Computed values

unmodified Cu<sub>2</sub>O (111) surface, ordered monolayer of the phosphonic acid C6H7O3P (R-PO(OH)2 → RPO3H* + H*, R = phenyl, H* on a surface anion) by r2SCAN+rVV10 on rev-vdW-DF2 geometries (remark: not checked against measurements; a non-stoichiometric surface may be more stable; a small difference, which magnifies errors; at one density or more, not every molecule is bonded to the surface; at one density or more, protons moved, so the layer isn't quite the equation's product; at one density or more, includes a rearrangement of the surface) → reaction energy per added molecule (on going from 3.23 to 4.84 per nm², negative if favourable) -2.0 eV
clean (0001) facet of α-phase Al<sub>2</sub>O<sub>3</sub>, ordered monolayer of the amine C8H19N (R-NH2 → RNH2*, R = octyl) by optB88-vdW on rev-vdW-DF2 geometries (remark: not checked against measurements; a small difference, which magnifies errors) → reaction energy per added molecule (on going from 2.56 to 3.41 per nm², negative if favourable) -2.2 eV, reaction energy per added molecule (on going from 3.41 to 5.11 per nm², negative if favourable) -2.0 eV